DFT results

orthorhombic magnesium zinc oxide (MgZn3O4) [Amm2], (010) surface plane, 11.9 Å thin film | PBE | ⟨dNN⟩ 1.928 Å | slab thickness d between the centres of the outermost atoms 10.90 Å | min. internuclear distance 1.863 Å
MnP-type ZrTe (001) [Pnma], 10.5 Å thin film | PBE | ⟨dNN⟩ 2.881 Å | slab thickness d between the centres of the outermost atoms 9.926 Å | min. internuclear distance 2.837 Å
trigonal Ni-Ga compound Ni2Ga3 (0001) [P-3m1], 14.8 Å thin film | PBE | ⟨dNN⟩ 2.454 Å | slab thickness d between the centres of the outermost atoms 13.35 Å | min. internuclear distance 2.409 Å
monoclinic Ge5SSe2Te2 (010) [Cm], 4.0 Å thin film | PBEsol | ⟨dNN⟩ 2.549 Å | slab thickness d between the centres of the outermost atoms 2.150 Å | min. internuclear distance 2.400 Å
monoclinic SnPtS2Se2 [C2/m], 2D sheet, 1 monolayer | PBE+D3(BJ) | ⟨dNN⟩ 2.473 Å | separation of the outermost nuclei along the surface normal 2.904 Å | a-axis length 3.686 Å | b 6.371 Å
D022 TaAl3 (100) [I4/mmm], 15.3 Å thin film | PBEsol | ⟨dNN⟩ 2.695 Å | slab thickness d between the centres of the outermost atoms 13.45 Å | min. internuclear distance 2.644 Å
Bi2Sb2Se3Te3 [C2/m], sheet, 2 layers | PBE+D3(BJ) | ⟨dNN⟩ 2.901 Å | separation of the outermost nuclei along the surface normal 17.01 Å | mean interlayer distance 9.752 Å
zinc-blende ZnSe [F-43m], (110) surface, 10.0 Å film | r2SCAN | ⟨dNN⟩ 2.411 Å | slab thickness d between the centres of the outermost atoms 8.318 Å | min. internuclear distance 2.381 Å